{"formula": "Hf2Zr3Sb3", "sg": "P63/mcm", "case": "neutral point defect Sb(Zr), 32-atom host supercell", "xc": "r2SCAN+SOC", "mean density of states in a window of roughly ±0.4 eV centred on EF [states/eV per atom]": 0.575}
{"formula": "RbMnVBr6", "sg": "P312", "case": "neutral V interstitial, 27-atom cell", "xc": "DFT-LDA", "mean density of states in a window of roughly ±0.4 eV centred on EF [states/eV per atom]": 0.499, "spin polarisation near the Fermi level [%]": 98.93, "total spin moment per cell [Bohr magnetons]": 26, "highest spin magnetic moment among all atomic sites [Bohr magnetons]": 4.583}
{"formula": "AuAg5Zn6", "sg": "Cmmm", "case": "point defect Al(Zn) (next to 6 Ag and 2 Au), site fraction 1/18", "xc": "SG4", "mean density of states in a window of roughly ±0.4 eV centred on EF [states/eV per atom]": 0.241}
{"formula": "Sc3ZrSb2", "sg": "P-4m2", "case": "neutral point defect Zr(Sb), 24-atom host supercell", "xc": "MVS", "mean density of states in a window of roughly ±0.4 eV centred on EF [states/eV per atom]": 0.795}
{"formula": "MgVCo2", "sg": "P4/mmm", "case": "neutral V vacancy, 32-atom cell", "xc": "r2SCAN+rVV10", "remark": "doubtful", "mean density of states in a window of roughly ±0.4 eV centred on EF [states/eV per atom]": 0.682, "spin polarisation near the Fermi level [%]": -1.80, "total spin moment per cell [Bohr magnetons]": 7.607, "highest spin magnetic moment among all atomic sites [Bohr magnetons]": 0.996}
{"formula": "In4Au3SnBi", "sg": "P3m1", "case": "point defect Pb(In) (site 2 of 4), site fraction 1/16", "xc": "HSE06 hybrid DFT", "mean density of states in a window of roughly ±0.4 eV centred on EF [states/eV per atom]": 0.313}
{"formula": "Ni5Cu7", "sg": "P3m1", "xc": "HSE06 hybrid DFT", "mean density of states in a window of roughly ±0.4 eV centred on EF [states/eV per atom]": 0.273, "spin polarisation near the Fermi level [%]": -15.54, "highest spin magnetic moment among all atomic sites [Bohr magnetons]": 1.140}
{"formula": "GaAl2B2P3N2", "sg": "Imm2", "xc": "TM", "mean density of states in a window of roughly ±0.4 eV centred on EF [states/eV per atom]": 0.090}
{"formula": "ZrMo3S8", "sg": "P-6m2", "case": "point defect In(Mo) (site 2 of 2), site fraction 1/9", "xc": "HSE06+D3(BJ)", "mean density of states in a window of roughly ±0.4 eV centred on EF [states/eV per atom]": 0.169}
{"formula": "FeCo9", "sg": "P-6m2", "case": "point defect Ni(Co) (site 5 of 5), 3.7% Ni substitution", "xc": "r2SCAN meta-GGA", "mean density of states in a window of roughly ±0.4 eV centred on EF [states/eV per atom]": 0.792, "spin polarisation near the Fermi level [%]": -66.48, "total spin moment per cell [Bohr magnetons]": 54.65, "highest spin magnetic moment among all atomic sites [Bohr magnetons]": 2.801}
{"formula": "CoAl6Ge2", "sg": "P31m", "xc": "vdW-DF2", "mean density of states in a window of roughly ±0.4 eV centred on EF [states/eV per atom]": 0.288}
{"formula": "Ta5VCN5", "sg": "P3m1", "case": "neutral point defect C(N) (site 1 of 5), 48-atom host supercell", "xc": "r2SCAN meta-GGA", "mean density of states in a window of roughly ±0.4 eV centred on EF [states/eV per atom]": 0.343}